Dissolved Li in ruthenium monosilicide [Pm-3m, No. 221] (rich limits from the elemental reference phases or the onset of spontaneous vacancy formation, neglecting secondary compound phases) was studied in PBEsol on r2SCAN geometries (remark: the same calculation in r2SCAN missed its lab check; this route is in doubt), where its Ru-rich equilibrium activation enthalpy of diffusion via V_Ru, with its most stable site as the zero of energy equals 7.75 eV and its activation energy for Ru-vacancy-mediated diffusion at equilibrium under Si-rich conditions, referenced to the most stable site equals 4.99 eV.